First-principles data

Calculations on Hg₂CdMgSe₄ in I4̄2m (+1.6% [100] uniaxial strain) with PBE0 yield a min. optical phonon freq. at Γ (imag. as negative) of 26.30 cm-1.
With DFT (PBEsol), we obtain for LiYOSe in R3m a min. optical phonon freq. at Γ (imag. as negative) of 124.1 cm-1, an orientationally averaged electronic relative permittivity εr,∞ of 5.662, a polarization-averaged long-wavelength refractive index of 2.379 and a double refraction (ne − no) of -0.186.
With MACE-MPA-0 (machine-learned potential), we obtain for CdPb₃S₂Se₂ in R3̄m a min. optical phonon freq. at Γ (imag. as negative) of 34.49 cm-1.
Calculations on Sr₂GeO₄ (strontium orthogermanate) in Ama2 with DFT (r2SCAN) yield a min. optical phonon freq. at Γ (imag. as negative) of 71.70 cm-1, an orientationally averaged electronic relative permittivity εr,∞ of 3.171 and a polarization-averaged long-wavelength refractive index of 1.781.